Crystal & Symmetry & Case & Theory & Remark & Surface energy [J/m²] \\
\hline
LuNiGa & Pnma & (100) surface, no spin & r²SCAN & - & 1.63 \\
Bi1 Li3 O4(100) surface & P2/c, no. 13 & - & r²SCAN & - & 0.68 \\
silicon monotelluride(01-12) surface & R3m, no. 160 & - & r2SCAN+rVV10 & - & 0.40 \\
CaNi2Zn3 & P6/mmm & (11-20) surface, no spin & r²SCAN & - & 1.33 \\
Se6 Sn5(100) surface & C2/m, no. 12 & - & r²SCAN & perhaps lowered by a distortion & 0.17 \\
wurtzite-derived cadmium germanium nitride(100) surface & - & - & r2SCAN+rVV10 & - & 1.70 \\
Ag1 Cu1 Ga2 Se2 Te2(110) surface & C2, no. 5 & - & r2SCAN+rVV10 & - & 0.44 \\
Zr9S2 & I41/amd & (211) surface & r²SCAN & - & 1.67 \\
YIn2Sn & P4/mmm & (001) surface & r2SCAN+rVV10 & - & 0.89 \\
Fe1 Nd1 Ru1(013) surface & Imma, no. 74 & - & r²SCAN & - & 1.51 \\
V2GeC & P63/mmc & (20-21) surface & r²SCAN & - & 2.00 \\
B2 La1 Rh3(11-21) surface & P6/mmm, no. 191 & - & r²SCAN & - & 1.59 \\
Ir3 Si1 Zn2(10-12) surface & P-3m1, no. 164 & - & r²SCAN & - & 1.87 \\
calcium metastannate(140) surface & Pnma, no. 62 & - & r²SCAN & - & 1.51 \\
ordered MgTe0.8Se0.2(01-11) surface & P3m1, no. 156 & - & r2SCAN+rVV10 & perhaps lowered by a distortion & 0.51 \\
Fe11 Mo1 Y1(010) surface & Imm2, no. 44 & - & r²SCAN & - & 2.30 \\